First-principles data

crystal & space group & system & functional & remark & result & experiment \\
\hline
NbTaC2 & P-6m2 & (11-20)-oriented surface, 3.7 Å slab & BLYP & - & density of states N(E) averaged over approximately EF ± 0.2 eV 0.300 states/eV per atom & - \\
3R-tungsten disulfide & R3m & atomically thin sheet, 5 monolayers & vdW-DF-cx & - & calculated direct band gap 1.673 eV & bulk WS2 (3R, R3m): smallest direct gap = 2.06 eV (77 K, A exciton transition energy, exciton binding not added) \\
Ba6SiGeO10 & I-42m & - & SevenNet-l3i5 (machine-learned potential) & - & enthalpy of formation -2.7 eV atom⁻¹ & - \\
Co3Ru2Si5 & P4/mmm & Ni replacing Co (Ni_{Co}) (14-fold site), 1 in every 12 substituted & PET-OMat-S (machine-learned potential) & - & energy of substitution 0.3 eV & - \\
Mo2SSe2Te & P3m1 & Sb replacing Te (Sb_{Te}), (0001)-oriented, in-plane biaxial strain of +1.6%, 1 of 4 sites doped & optB86b-vdW & doubtful: it includes the strain energy of another functional's geometry & energy of substitution 1.0 eV & - \\
YNbO4 (yttrium niobate) & P2/c & (001)-oriented surface, 5.3 Å slab & PBE0@PBE & - & VBM depth below vacuum 8.8 eV & - \\
theta-alumina & - & (001)-oriented surface, 16.4 Å slab & DFT (PBEsol) & - & electron affinity (EA) 3.8 eV & Al2O3 (phase not stated): electron affinity = 1 eV \\
AlSb (aluminum antimonide) & - & Sn replacing Sb (Sn_{Sb}), 1 in every 16 substituted & DFT (PBEsol) & - & energy of substitution 1.0 eV & - \\
GaN (gallium nitride) & - & (10-10)-oriented surface, 11.2 Å slab & SevenNet-0 (machine-learned potential) & - & surface formation energy 1.5 J m⁻² & - \\
Zr2CN & P4/mmm & O substituting for N, 1 in 8 & DFT (PBE) & - & energy of substitution -1.8 eV & - \\
B2NSb & P3m1 & - & DFT (PBE) & - & mean atomic volume 12 A^3/atom & - \\
Fe3Co & P4/mmm & (110)-oriented surface, 4.0 Å slab & PW91 & - & total magnetic moment per atom 2.5 μB/atom & - \\
NbTiBa2O6 & P4/mmm & neutral interstitial Ba (Ba_{i}), periodic cell with 30 atoms & DFT (PBEsol) & - & density of states N(E) averaged over approximately EF ± 0.4 eV 0.215 states/eV per atom & - \\
Na2KSbS4 & I-42m & (001)-oriented surface, 3.9 Å slab & r2SCAN meta-GGA & - & VBM depth below vacuum 6.5 eV & - \\
AlGa2N2P & Cm & Si replacing Ga (Si_{Ga}) (site 2 of 4), 1 in every 8 substituted & DFT-LDA & doubtful: it includes the strain energy of another functional's geometry & energy of substitution 0.5 eV & - \\
SnZrHfSe6 & P3m1 & Sb replacing Se (Sb_{Se}) (site 1 of 6), 1 in every 24 substituted & DFT (PBE) & - & calculated gap between the highest occupied and lowest unoccupied levels 0.000 eV & - \\
Mg2ZnO3 & P-3m1 & Cu substituting for Zn, 1 in 6 & r2SCAN+D3(BJ)-ATM & doubtful: it includes the strain energy of another functional's geometry & energy of substitution 2.1 eV & - \\
Sc5Y2N7 & R-3m & - & PET-OMat-S (machine-learned potential) & - & isotropic shear modulus μ (Hill approximation) 135.8 GPa; VRH Young's modulus 325.2 GPa; elastic tensor component C11 359.9 GPa; elastic tensor component C12 93.24 GPa; elastic tensor component C13 81.69 GPa; elastic tensor component C33 377.8 GPa & - \\
Hg3ZnNa4As4 & I-42m & - & r2SCAN meta-GGA & - & mixing energy relative to NaZnAs and NaHgAs in the P4/nmm structure 11.86 meV/atom & - \\
AgAu2 & Immm & (010) surface, 8.2 Å film & PBE+D3(BJ) & - & density of states N(E) averaged over approximately EF ± 0.2 eV 0.275 states/eV per atom & - \\
LiNa3H4 & Pm-3m & - & r2SCAN+D3(BJ)-ATM & - & average high-frequency dielectric constant 3.019 & - \\
ScIn2GaN4 & P3m1 & - & r2SCAN+rVV10 & - & calculated maximum gap around the Fermi energy 0.969 eV; calculated gap between the highest occupied and lowest unoccupied levels 0.969 eV & - \\
W2TaHfO8 & P-1 & - & optB88-vdW & - & density of states N(E) averaged over approximately EF ± 0.4 eV 0.482 states/eV per atom & - \\
WTl2Cl6 & Fm-3m & (110)-oriented surface, 14.2 Å slab & DFT (PBE) & - & density of states N(E) averaged over approximately EF ± 0.2 eV 1.261 states/eV per atom & - \\